DFT results

[DFT-PBE] UHS (P6₃/mmc, No. 194): formation energy = -1.04 eV per atom
[r2SCAN+U] Li₅Cr₈Mo₃O₁₉ (P1, No. 1): formation energy = -2.23 eV per atom
[DFT-r2SCAN] Ag₃NbO₄ (P2/c, No. 13): formation energy = -1.31 eV per atom
[DFT-r2SCAN] Mn₂Co₄GaSn (P4/mmm, No. 123): formation energy = -0.16 eV per atom
[DFT-PBEsol] NbBeB (P6₃/mmc, No. 194): formation energy = -0.68 eV per atom
[DFT-r2SCAN] Ba4CaCu2O6(CO3) (Amm2): formation energy = -2.31 eV per atom
[DFT-r2SCAN] GdRuSiH (P4/nmm, No. 129): formation energy = -0.82 eV per atom
[DFT-r2SCAN] CaReN₃ (C2/c, No. 15): formation energy = -0.70 eV per atom